cubic MgO2, under biaxial strain of -3% in the (001) plane; r²SCAN+rVV10; strain energy per atom 18.66 meV per atom; average in-plane stress (tensile positive) -10.76 GPa
tetragonal LaRh2Si2N (I4/mmm, No. 139), under biaxial strain of +4.5% in the (100) plane; PET-OMAD-S (machine-learned potential); strain energy per atom 46.28 meV per atom; average in-plane stress (tensile positive) 10.34 GPa
tetragonal GaNbO4 (I-4, No. 82), uniaxial strain ∥ [110]: +1%; LDA; strain energy per atom 0.218 meV per atom; uniaxial stress σ (positive in tension) 0.299 GPa
trigonal GaAlSeS (P3m1, No. 156), under biaxial strain of -2% in the (0001) plane; rev-vdW-DF2; strain energy per atom 7.465 meV per atom; average in-plane stress (tensile positive) -2.530 GPa
rhombohedral HgInPTe (R3m, No. 160), under biaxial strain of -1.5% in the (10-10) plane; PET-MAD-S 1.6 (machine-learned potential); strain energy per atom 3.738 meV per atom; average in-plane stress (tensile positive) -1.376 GPa
monoclinic HfO2, uniaxial strain ∥ [001]: +3%; OFR2; strain energy per atom 6.538 meV per atom; uniaxial stress σ (positive in tension) 6.941 GPa
monoclinic RbLiCdO2 (C2/m, No. 12), under biaxial strain of +3% in the (001) plane; r2SCAN; strain energy per atom 9.365 meV per atom; average in-plane stress (tensile positive) 2.981 GPa
GaS (R-3m), +2.25% shear strain between [11-20] and [0001]; r²SCAN+D3(BJ); strain energy per atom 0.357 meV per atom; tangential stress 0.233 GPa
trigonal Al2WO6 (P-31m, No. 162), under biaxial strain of -2.4% in the (0001) plane; PET-OMat-S (machine-learned potential); strain energy per atom 16.39 meV per atom; average in-plane stress (tensile positive) -11.66 GPa
hexagonal BiSeBr (P6_3mc, No. 186), under biaxial strain of +2.25% in the (0001) plane; r²SCAN+D3(BJ); strain energy per atom 6.361 meV per atom; average in-plane stress (tensile positive) 1.394 GPa
zinc blende AlP, [111] axis strained by +3.6%, remaining dimensions unchanged; r2SCAN; strain energy per atom 14.35 meV per atom; uniaxial stress σ (positive in tension) 6.074 GPa
scheelite-type YVO4 (I41/a), -3% biaxial strain in the (100) plane; r2SCAN; strain energy per atom 15.57 meV per atom; average in-plane stress (tensile positive) -7.108 GPa
rhombohedral Bi2Se3 (R-3m, No. 166), uniaxial strain ∥ [0001]: -3%; LDA; strain energy per atom 3.542 meV per atom; uniaxial stress σ (positive in tension) -1.419 GPa
LiNbO3-type MgTiO3, under biaxial strain of +1% in the (10-10) plane; MACE-MPA-0 (machine-learned potential); strain energy per atom 1.788 meV per atom; average in-plane stress (tensile positive) 2.674 GPa
GaAlN2 (P4/mmm), +1.5% uniaxial strain along [100]; PBEsol; strain energy per atom 2.738 meV per atom; uniaxial stress σ (positive in tension) 6.534 GPa
tetragonal ordered MgS0.5Se0.5 (P-4m2, No. 115), under biaxial strain of +1% in the (100) plane; rSCAN; strain energy per atom 1.363 meV per atom; average in-plane stress (tensile positive) 0.927 GPa
trigonal Al2B2P3As (P3m1, No. 156), under +3% shear between [0001] and [11-20]; BEEF-vdW; strain energy per atom 2.140 meV per atom; tangential stress 1.371 GPa
Sc2FeRuIn2 (Amm2), +3.6% uniaxial strain along [100], other dimensions held; SOGGA; strain energy per atom 14.74 meV per atom; uniaxial stress σ (positive in tension) 7.481 GPa
trigonal GeSi2 (P-3m1, No. 164), under biaxial strain of +0.5% in the (0001) plane; MACE-MPA-0 (machine-learned potential); strain energy per atom 0.592 meV per atom; average in-plane stress (tensile positive) 0.887 GPa
orthorhombic AlNbO4 (Cmmm, No. 65), uniaxial strain ∥ [100]: -1.5%; MACE-MPA-0+D3(BJ) (machine-learned potential); strain energy per atom 3.700 meV per atom; uniaxial stress σ (positive in tension) -7.603 GPa
tetragonal Al2CO (P-4m2, No. 115), under biaxial strain of +1.5% in the (001) plane; MACE-MPA-0 (machine-learned potential); strain energy per atom 4.665 meV per atom; average in-plane stress (tensile positive) 4.357 GPa
Na2PbI4 (Cmmm), +2.4% biaxial strain in the (001) plane; PBEsol; strain energy per atom 2.638 meV per atom; average in-plane stress (tensile positive) 0.446 GPa
SrSnO3 (Imma), +2.25% shear strain between [001] and [100]; PBEsol; strain energy per atom 1.098 meV per atom; tangential stress 1.208 GPa
tetragonal Ru2Al3 (I4/mmm, No. 139), -4.5% biaxial (110) strain at constant perpendicular cell length; PET-MAD-S 1.6 (machine-learned potential); strain energy per atom 82.80 meV per atom; average in-plane stress (tensile positive) -24.43 GPa